Computed values

crystal & symmetry & functional & states at the Fermi level [per eV per atom] \\
\hline
CaSc4Au5 intermetallic & #123 & r2SCAN & 0.56 \\
Y2Ni5Zn12 intermetallic & #166 & r2SCAN & 0.51 \\
Co4GaS8 (cobalt gallium sulfide) & #216 & r2SCAN & 0.77 \\
CrNi14Si & P4/mmm & r2SCAN & 1.10 \\
La2Pd9Sb3 (lanthanum palladium antimonide) & #63 & r2SCAN & 0.45 \\
SrAgSnTe3 (strontium silver tin telluride) & #11 & r2SCAN+rVV10 & 0.49 \\
YMn4Am3O12 (yttrium manganese americium oxide) & #6 & r2SCAN+U & 0.033 \\
Y8GeP3S4 & #166 & r2SCAN & 0.29 \\